{"compound": "La6UO12", "space_group": "R-3", "system": "+1.5% biaxial strain in the (0001) plane", "method": "r²SCAN", "remark": "without LO-TO splitting", "maximum zone-center phonon frequency (no LO-TO splitting) [cm^-1]": 685}
{"compound": "MnAlB", "space_group": "#65", "method": "GGA-PBEsol", "remark": "without LO-TO splitting", "maximum zone-center phonon frequency (no LO-TO splitting) [cm^-1]": 954}
{"compound": "LaPt₂Zn₂", "space_group": "#123", "method": "GGA-PBEsol", "remark": "without LO-TO splitting", "maximum zone-center phonon frequency (no LO-TO splitting) [cm^-1]": 236}
{"compound": "HfNi₂As₂", "space_group": "#139", "method": "PET-OMat-S (machine-learned potential)", "remark": "without LO-TO splitting", "maximum zone-center phonon frequency (no LO-TO splitting) [cm^-1]": 287}